DFT results

According to LAK on r²SCAN geometries, a Ga atom (bonded to 4 O; 3.92 Å from the defect) at an O vacancy holding one H (charge +1; as H on metal; the missing O was bonded to 1 Ga and 2 Zn; nearest metals Ga at 1.7 Å, Zn at 1.9 Å, Zn at 3.3 Å, Zn at 3.3 Å and Ga at 3.3 Å) in a-GaZnO (Ga:Zn = 1:2) (remark: such values missed their lab check; a learned potential made the glass) has a ⁷¹Ga QCC (C_Q) of -10.8 MHz.

At the r²SCAN+rVV10//rev-vdW-DF2 level, C$_2$H$_2$* splitting into 2 CH* on Si-terminated Mo$_3$Si(110) precovered with 17.7 Si per nm² (1.35 nm² surface supercell) (remark: the same calculation in rev-vdW-DF2 missed its lab check on clean surfaces' barriers; the surface itself rearranges; the search may have missed a lower arrangement of the layer; the barrier may be too low, as DFT didn't follow the whole path) shows an activation energy (E$_a$) relative to the adsorbed reactant state of 1.42 eV, a transition-state level on the energy profile, with the gas-phase reactant as zero of -1.25 eV and a ΔE$_{TS}$ relative to the clean surface (gas-phase reference for both) of 0.10 eV.

At the RPBE ΔSCF on r²SCAN+rVV10 geometries level, a Cl atom (bonded to Nb, and to Ir of the surface; one of 2 alike) of intact adsorbed NbCl5 on Ir(111), with a quarter layer of O in fcc hollows (2×2) (coverage 0.98 per nm²) (remark: its lab check passed, but had no case like this; partly dissociated, with a bond stretched by over 18%; at best metastable, as a reacted form is lower; a bond of the surface opens) shows a binding energy of the Cl 2p3/2 photoemission line (zero at the Fermi level, calibrated using one measured line) of 197.84 eV.

At the HSE06 on r²SCAN+rVV10 geometries level, the PtSSe-on-HfS$_2$ bilayer, AbC AbC stacked, with the PtSSe layer ordered S-Pt-Se upward (anion positions in capital letters, lowest plane first, strained to remove the lattice mismatch) (remark: not checked against measurements) shows a VB maximum position w.r.t. the vacuum above the slab (at 0.24 of the Γ→K segment) of -5.937 eV, a share of the VBM partial charge density in layer 1 from the bottom of 20 %, a share of the VBM partial charge density in layer 2 from the bottom of 80 %, a conduction band minimum at M relative to the top vacuum level of -4.311 eV, a proportion of the conduction-band-edge state localised in layer 1 from the bottom of 100 % and a proportion of the conduction-band-edge state localised in layer 2 from the bottom of 0.00 %.